Simulation summary

| Formula | Symmetry | System | Theory | Remark | Result |
|---|---|---|---|---|---|
| MgSiO3 (magnesium metasilicate) | C2/m, no. 12 | (100) facet, 6.3 Å film | GGA-PBEsol | - | electron affinity 3.01 eV |
| PdSe2 (palladium diselenide) | Pa-3, no. 205 | neutral Pd vacancy, 24-atom cell | GGA-PBEsol | - | density of states within about 0.4 eV of the Fermi level 0.562 states/eV per atom |
| ordered Mg0.5Cd0.5Te(11-20) surface | R3m, no. 160 | 7.0 Å film | HSE06@PBE | - | calculated band gap 2.52 eV |
| YTi2Si2 | P-3m1, no. 164 | - | GGA-PBEsol | - | density of states within about 0.4 eV of the Fermi level 0.864 states/eV per atom; spin polarisation near the Fermi level 3.22 %; largest spin moment on one atom 0.545 μB |
| Cr2C (dichromium carbide) | P-3m1, no. 164 | (10-10) facet, 12.1 Å film | GGA-PBEsol | doubtful | density of states within about 0.2 eV of the Fermi level 0.921 states/eV per atom |
| ordered NiGe0.5Si0.5(100) surface | Pmn21, no. 31 | 8.4 Å film | GGA-PBEsol | - | density of states within about 0.2 eV of the Fermi level 0.470 states/eV per atom |
| TaWMoS6 | - | neutral S vacancy (next to 1 Ta and 2 W) in a sheet, 27-atom cell, from the pure elements | GGA-PBEsol | - | defect formation energy 3.25 eV |
| CuAuSn | - | (001) film, about 13 Å thick | AM05 | - | density of states within about 0.2 eV of the Fermi level 0.344 states/eV per atom |